Simulation summary

formula; space group; system; theory; remark; result
ZrPtS4; P2/c; -; optB88-vdW; doubtful: it includes the strain energy of another functional's geometry; formation energy -1.09 eV per atom
Hf2Si3C5; P3m1; -; PET-OMat-S (machine-learned potential); -; formation energy -0.12 eV per atom
LuH3O3; P63; biaxially strained by +1.5% in the (11-20) plane; GGA-PBEsol; -; "hole mass (harmonic mean over directions) 1.059 m_e; energy relative to the unstrained cell 1.533 meV/atom; mean in-plane stress, positive in tension 2.449 GPa"
ordered Hf0.5Zr0.5O2; P-4m2; uniaxial [001] strain of -3%; MACE-MPA-0+D3(BJ) (machine-learned potential); -; volume 11.0 Å³ per atom
4H-SiC; -; -; vdW-DF-C09; -; energy relative to the R-3m structure -712.0 meV/atom
Ge2MoCrTe6; -; sheet; GGA-PBE; -; largest spin moment on one atom 2.922 μB
ordered Sn0.5Si0.5C; P3m1; -; DFT-LDA; -; mean electron effective mass 0.35 electron masses
NiRh4Fe5; P4/m; -; MACE-MPA-0 (machine-learned potential); -; bulk modulus 192 GPa